RPBE predicts that a Pd4Ag3(110) slab in Immm, No. 71 (remark: on (110), next to Ag and Pd) has a barrier to splitting adsorbed O2 in RPBE of 1.07 eV, a barrier to splitting gaseous O2 in RPBE of 0.71 eV, an energy of O2's fragments side by side in RPBE of -0.71 eV and a transition-state energy for splitting O2 in RPBE of 0.711 eV.